monoclinic TiGeO$_{4}$ in P2$_{1}$/c, No. 14, (001) surface, 7.4 Å thin film by SevenNet-0 (machine-learned potential) -> surface formation energy 1.01 J/m^2
tetragonal Zr-Mo compound Zr$_{5}$Mo in P4/mmm, No. 123, (101) surface, 6.4 Å thin film by DFT-r2SCAN -> surface formation energy 1.84 J/m^2
tetragonal Ba-Mg-Au compound Ba$_{2}$MgAu in P4/mmm, No. 123, (110) surface, 11.4 Å thin film by DFT-HSE06 (remark: doubtful: it includes the strain energy of another functional's geometry) -> surface formation energy 0.37 J/m^2
hexagonal strontium gold phosphide SrAuP in P$\bar{6}$m2, No. 187, (11$\bar{2}$0) surface, 6.4 Å thin film by r2SCAN+SOC (remark: doubtful: it includes the strain energy of another functional's geometry) -> surface formation energy 0.92 J/m^2
monoclinic manganese titanium selenide Mn$_{2}$TiSe$_{4}$ in Cm, No. 8, (010) surface, 3.5 Å thin film by DFT-r2SCAN -> surface formation energy 0.19 J/m^2
tetragonal manganese aluminum (MnAl) in P4/mmm, No. 123, (101) surface, 10.7 Å thin film by DFT-HSE06 (remark: doubtful: it includes the strain energy of another functional's geometry) -> surface formation energy 1.25 J/m^2
monoclinic Au-Ag compound Au$_{3}$Ag$_{7}$ in C2/m, No. 12, (110) surface, 7.8 Å thin film by MACE-MPA-0 (machine-learned potential) -> surface formation energy 0.85 J/m^2
tetragonal Ag-Cu compound AgCu$_{9}$ in P4/mmm, No. 123, (110) surface, 3.7 Å thin film by DFT-HSE06 (remark: doubtful: it includes the strain energy of another functional's geometry) -> surface formation energy 1.29 J/m^2